Simulation summary

Compound	System	Method	Highest harmonic vibrational frequency [cm⁻¹]
[Ti(C₂O₄)(OH)₃(H₂O)]⁻ dissolved in water	distorted octahedral, singlet, ligand bound by 2 carboxyl O; ligand, in any protonation state: oxalate	B3LYP-D4/C-PCM with no outer waters	3828
[TaOF₃(OH)₂]²⁻ dianion in the aqueous phase	S = 0 state in an octahedral environment	B3LYP-D4/C-PCM with no outer waters	3812
water-solvated [Zn(C₂O₄)(H₂O)₄] complex	octahedral, singlet, ligand bound by 2 carboxyl O; ligand, in any protonation state: oxalate	B3LYP-D4/C-PCM with no outer waters	3828
aqueous [Cr(CH₃N₅)(OH)(H₂O)₄]²⁺ ion	octahedral, quartet, ligand bound by 1 ring N, protonated at ring N; ligand, in any protonation state: 5-aminotetrazolate	B3LYP-D4/C-PCM with no outer waters	3800
water-solvated [Ce(C₃H₂O₄)(OH)(H₂O)₆] complex	dodecahedral, doublet, ligand bound by 1 carboxyl O; ligand, in any protonation state: malonate	B3LYP-D4/C-PCM with no outer waters	3840
water-solvated [AuCl₂(OH)(H₂O)] complex	S = 0 state in square-planar geometry	B3LYP-D4/C-PCM with no outer waters	3742
water-solvated [Zn(C₄H₄O₆)(H₂O)₅] complex	octahedral, singlet, ligand bound by 1 carboxyl O, protonated at alcohol O ×2; ligand, in any protonation state: L-tartrate	B3LYP-D4/C-PCM with no outer waters	3828
[Ce(OH)(H₂O)₇]3+ (solvent: water)	snub disphenoid, spin singlet	B3LYP-D4/C-PCM with no outer waters	3826